First-principles data

Q: What does HSE06 hybrid DFT give for N_O point defect close to the interface of amorphous Al₂O₃ on amorphous InGaZn₄O₇ (0.0 Å into the amorphous Al2O3 from interface 1, at a site bonded to 2 Al + 2 Zn) (remark: one site in one model)?
A: The net spin moment, q = +2 is 1 Bohr magnetons, the d(N–O), shortest bond of the N atom, q = +2 is 1.361 angstrom, the IAO partial charge on N (charge state +2) is -0.47 e and the maximum Hirshfeld spin moment on a single atom (N), charge state +2 is 0.66 Bohr magnetons.

Q: What does HSE06 hybrid DFT give for V_O defect in the interface region of a-Y₂O₃ on a-SiO₂ (0.2 Å into the amorphous SiO2 from interface 1, at a site bonded to 2 Si + 1 Y) (remark: one site in one model)?
A: The net spin moment, q = +2 is 0.00 Bohr magnetons and the shortest Si-Y internuclear distance across the vacancy with the defect in charge state +2 is 3.75 angstrom.

Q: What does HSE06 hybrid DFT give for a missing Si atom close to the Si₂N₂O/Si(001) heterointerface (7.8 Å into the Si from interface 1, at a site bonded to 4 Si) (remark: one site in one model)?
A: The net spin moment, q = -1 is 1 Bohr magnetons, the shortest distance between Si atoms on opposite sides of the vacancy, charge state -1 is 2.69 angstrom and the maximum Hirshfeld spin moment on a single atom (Si), charge state -1 is 0.46 Bohr magnetons.

Task: estimate the HSE06 hybrid DFT result for interstitial H in the HfO₂/Si(001) interface region (0.5 Å into the Si from interface 2, the lower (001) face of Si against HfO2, bonded to 1 O at charge +1, bonded to 2 Hf at charge -1) (remark: one site in one model).
Answer: net spin moment, q = 0 1 Bohr magnetons, d(H–Si), shortest bond of the H atom, q = 0 1.577 angstrom, IAO partial charge on H (charge state 0) -0.08 e and maximum Hirshfeld spin moment on a single atom (Si), charge state 0 0.23 Bohr magnetons

Q: What does HSE06 hybrid DFT give for an N dangling bond (backed by two Si) near the interface of Si3N4 on GaN(1-100) (1.5 Å into the amorphous Si3N4 from interface 1) (remark: one site in one model)?
A: The net spin moment, q = +1 is 0.00 Bohr magnetons, the shortest bond length of the N atom, to N, charge state +1 is 1.525 angstrom and the IAO partial charge on N (charge state +1) is -0.71 e.

Q: What does HSE06 hybrid DFT give for a Si dangling bond (backed by three Si, a centre of the Pb family) with As in place of the Si near the interface of interface model 3 of SiO₂ on Si(001) (0.9 Å into the Si from interface 1) (remark: one site in one model)?
A: The net spin moment, q = 0 is 0.00 Bohr magnetons, the d(As–Si), shortest bond of the As atom, q = 0 is 2.343 angstrom and the IAO partial charge on As (charge state 0) is -0.20 e.

Q: What does HSE06 hybrid DFT give for N_O with added H near the a-Al₂O₃/a-InGa₃Zn₂O₈ interface (2.5 Å into the amorphous InGa3Zn2O8 from interface 1) (remark: one site in one model)?
A: The net spin moment, q = 0 is 0.00 Bohr magnetons.

Task: estimate the HSE06 hybrid DFT result for an O vacancy with added H near the interface of monoclinic HfO2(001) on amorphous SiO2 (0.2 Å into the monoclinic HfO2 from interface 1) (remark: one site in one model; the passivant doesn't stay bonded at the defect; its depth differs with its charge).
Answer: net spin moment, q = +3 0.00 Bohr magnetons, d(H–O), shortest bond of the H atom, q = +3 0.965 angstrom and IAO partial charge on H (charge state +3) 0.44 e

Task: estimate the HSE06 hybrid DFT result for a near-interfacial V_O center in the SiO₂ (amorphous)/β-Ga₂O₃(010) stack (0.9 Å into the β-Ga2O3 from interface 1, at a site bonded to 3 Ga) (remark: one site in one model).
Answer: net spin moment, q = +2 0.00 Bohr magnetons and shortest distance between Ga atoms on opposite sides of the vacancy, charge state +2 4.05 angstrom

Task: estimate the RPBE-D3(0) on r2SCAN+rVV10 geometries result for one HF molecule on free-standing graphene with a four-atom hole (one C and its three neighbours) (at the transition state for passing through) (remark: the spin state depends on the k-mesh).
Answer: net spin moment 0.95 Bohr magnetons

Task: estimate the HSE06 hybrid DFT result for an O vacancy with added H near the interface of HfO2/SiO2 on Si(001) (model 2) (2.6 Å into the amorphous SiO2 from interface 1, the upper (001) face of Si against SiO2) (remark: one site in one model).
Answer: net spin moment, q = 0 1 Bohr magnetons, d(H–Si), shortest bond of the H atom, q = 0 1.463 angstrom, IAO partial charge on H (charge state 0) -0.17 e and maximum Hirshfeld spin moment on a single atom (Si), charge state 0 0.67 Bohr magnetons

Task: estimate the HSE06 hybrid DFT result for an O vacancy with 2 N in place of 2 O beside it near the interface of amorphous La₂O₃ on amorphous SiO₂ (1.8 Å into the amorphous La2O3 from interface 1) (remark: one site in one model).
Answer: net spin moment, q = -1 1 Bohr magnetons and maximum Hirshfeld spin moment on a single atom (La), charge state -1 0.26 Bohr magnetons

Q: What does HSE06 hybrid DFT give for C on O's site with added H near the interface of amorphous Al2O3 on amorphous In3GaZn2O8 (0.3 Å into the amorphous Al2O3 from interface 1) (remark: one site in one model; its depth differs with its charge)?
A: The net spin moment, q = +3 is 0.00 Bohr magnetons.

Q: What does HSE06 hybrid DFT give for C on O's site with added F near the interface of amorphous HfO2 on amorphous InGaZnO4 (6.1 Å into the amorphous InGaZnO4 from interface 1) (remark: one site in one model)?
A: The net spin moment, q = +3 is 0.00 Bohr magnetons.

Q: What does HSE06 hybrid DFT give for the Ga vacancy-H complex in the near-interface region of SiO₂ on polar faces of GaN (3.3 Å into the GaN from interface 1, the Ga face, (0001), of GaN against SiO2) (remark: one site in one model; the defect moves or rebonds away from this site)?
A: The net spin moment, q = +2 is 0.00 Bohr magnetons, the d(H–N), shortest bond of the H atom, q = +2 is 1.021 angstrom and the IAO partial charge on H (charge state +2) is 0.28 e.

Q: What does HSE06 hybrid DFT give for interstitial-type O defect near the boundary of a SiO₂ layer on Si₃N₄ (1.4 Å into the amorphous Si3N4 from interface 2, bonded to 2 Si at charge +2, bonded to 2 Si at charge -2) (remark: one site in one model; its depth differs with its charge)?
A: The net spin moment, q = -2 is 0.00 Bohr magnetons, the d(O–Si), shortest bond of the O atom, q = -2 is 1.594 angstrom and the IAO partial charge on O (charge state -2) is -0.92 e.

Task: estimate the HSE06 hybrid DFT result for a Si dangling bond (backed by three C) with added OH near the interface of nitrided SiO2 on the polar faces of 4H-SiC (0.7 Å into the 4H-SiC from interface 1, the Si face, (0001), of 4H-SiC against nitrided SiO2) (remark: one site in one model; its depth differs with its charge).
Answer: net spin moment, q = 0 0.00 Bohr magnetons

Q: What does HSE06 hybrid DFT give for a regular Si-Si bond with added OH near the interface of Si4O5N2 on Si(001) (1.0 Å into the Si from interface 1) (remark: one site in one model; the defect moves or rebonds away from this site)?
A: The net spin moment, q = -1 is 0.00 Bohr magnetons.

Task: estimate the HSE06 hybrid DFT result for an O vacancy with added NH near the interface of Al2SiO5 on GaN(0001) (0.8 Å into the amorphous Al2SiO5 from interface 1, the Ga face, (0001), of GaN against Al2SiO5) (remark: one site in one model).
Answer: net spin moment, q = +2 0.00 Bohr magnetons

Q: What does HSE06 hybrid DFT give for an O vacancy complexed with 2 H near the Al₂O₃/As-terminated In₀.₅Ga₀.₅As(001) heterointerface (1.0 Å into the amorphous Al2O3 from interface 1, the upper As-terminated (001) face of In0.5Ga0.5As against Al2O3) (remark: one site in one model; the passivant doesn't stay bonded at the defect)?
A: The net spin moment, q = +2 is 0.00 Bohr magnetons.

Task: estimate the HSE06 hybrid DFT result for an H interstitial near the interface of fully strained In₀.₅Ga₀.₅As on InP(001) (3.4 Å into the InP from interface 1, bonded to 1 P at charge +1, bonded to 1 In at charge -1) (remark: one site in one model; its depth differs with its charge).
Answer: net spin moment, q = +1 0.00 Bohr magnetons, d(H–P), shortest bond of the H atom, q = +1 1.417 angstrom and IAO partial charge on H (charge state +1) -0.04 e

Task: estimate the HSE06 hybrid DFT result for the Al₂O₃/4H-SiC(0001) interface with one nearby Si atom replaced by C (3.4 Å into the 4H-SiC from interface 1, the Si face, (0001), of 4H-SiC against Al2O3, at a site bonded to 4 C) (remark: one site in one model).
Answer: net spin moment, q = -1 1 Bohr magnetons, shortest bond length of the C atom, to C, charge state -1 1.570 angstrom, IAO partial charge on C (charge state -1) -0.02 e and maximum Hirshfeld spin moment on a single atom (C), charge state -1 0.43 Bohr magnetons

Task: estimate the HSE06 hybrid DFT result for N_O with added F near the a-HfO₂/a-In₂O₃ interface (0.6 Å into the amorphous In2O3 from interface 1) (remark: one site in one model; the defect moves or rebonds away from this site; its depth differs with its charge).
Answer: net spin moment, q = +3 1 Bohr magnetons and maximum Hirshfeld spin moment on a single atom (N), charge state +3 0.60 Bohr magnetons

Task: estimate the HSE06 hybrid DFT result for free-standing InSe monolayer with Ti at the Se site (remark: the same atoms are lower as another defect; such sites, shapes and spins missed their lab check).
Answer: M_tot (spin only, q = 0) 2 Bohr magnetons, distance from Ti to the nearest Se atom, charge state q = 0 2.68 angstrom, Ti height above the top atomic layer in charge state 0 0.33 angstrom, Bader charge of the Ti atom in charge state 0 1.09 e, M_tot (spin only, q = -1) 1 Bohr magnetons and distance from Ti to the nearest Se atom, charge state q = -1 2.73 angstrom